crystal & symmetry & functional & magnetic moment [μB per atom] \\
\hline
PTa$_4$Te$_4$ & #59 & r²SCAN+rVV10 & 0.0 \\
O$_6$V$_2$Zn & #146 & r2SCAN & 0.0 \\
SeTeTi & #10 & r2SCAN & 0.0 \\
Pd5As & C2/m & r2SCAN & 0.0 \\
ClFGe & #14 & r²SCAN+rVV10 & 0.0 \\
FGa & #129 & r²SCAN+D4 & 0.0 \\
NaTaOCl4 & C2 & r²SCAN+rVV10 & 0.0 \\
BCMoTi & #63 & r²SCAN+rVV10 & 0.0 \\
C$_2$O$_{10}$SY$_2$ & #5 & r2SCAN & 0.0 \\
KLaSe$_4$Si & #4 & r²SCAN+rVV10 & 0.0 \\
H$_4$I$_3$NNa$_2$ & #44 & r2SCAN & 0.0 \\
PdGe2Se2S2 & P2/m & r²SCAN+rVV10 & 0.0 \\